DFT results

Within LAK on r2SCAN geometries, an O atom (bonded to 2 Ga and 2 Zn; 3.41 Å from the defect) at an O vacancy holding two H (charge 0; as two H on metals; the missing O was bonded to 2 Ga and 1 Zn; nearest metals Ga at 1.9 Å, Zn at 2.1 Å, Ga at 2.5 Å, Ga at 3.1 Å and Zn at 3.4 Å) in non-crystalline InGaZnO$_4$ (remark: such values missed their lab check; a learned potential made the glass) is found to have a quadrupole coupling C_Q of ¹⁷O of 3.20 MHz.

Within LAK on r2SCAN geometries, an O atom (bonded to 3 In; 3.81 Å from the defect) at an O vacancy holding one H (charge +1; as H on metal; the missing O was bonded to 4 In; nearest metals In at 2.0 Å, In at 2.1 Å, In at 2.2 Å, In at 2.8 Å and In at 3.7 Å) in amorphous In-Ga-Zn oxide (In:Ga:Zn = 4:1:1) (remark: such values missed their lab check; a learned potential made the glass) is found to have a quadrupole coupling C_Q of ¹⁷O of 4.29 MHz.

Within r2SCAN with semicore states, an O atom (bonded to 1 In, 1 Ga and 2 Zn at 1.91 to 2.21 Å) in amorphous InGaZnO_x (In/Ga/Zn molar ratio 4/2/3) (quenched sample no. 2, free of defects) (remark: such values missed their lab check; a learned potential made the glass) is found to have a quadrupole coupling C_Q of ¹⁷O of 2.64 MHz.

An O atom (bonded to 1 In, 1 Ga and 1 Zn; 2.56 Å from the defect) at an O vacancy (charge +2; the missing O was bonded to 2 In and 1 Zn; nearest metals In at 2.1 Å, In at 2.4 Å, Zn at 2.7 Å, Ga at 3.1 Å and Zn at 3.4 Å) in amorphous InGaZnO_x (In/Ga/Zn molar ratio 2/1/2) was studied in LAK on r2SCAN geometries (remark: such values missed their lab check; a learned potential made the glass; the sign means little, as η is near 1), where its quadrupole coupling C_Q of ¹⁷O equals -5.00 MHz.